Calculated properties

Crystal  Symmetry  System  Method  Remark  Hf-177 isotropic HFCC [MHz]  ¹⁷⁷Hf anisotropic hyperfine parameter b (A∥ = a + 2b) [MHz]
monoclinic hafnium oxide  P21/c, #14  complex formed by a Cu interstitial defect and a Ca dopant on a Hf site, charge +2, spin 1/2, about C1 symmetry, nucleus: Hf with 7 O at 2.04 to 2.23 Å, 2.1 Å from the atom with the most spin  DD-PBE0 on HSE06 geometries  the isotropic part lacks core polarization  -13.9  -0.58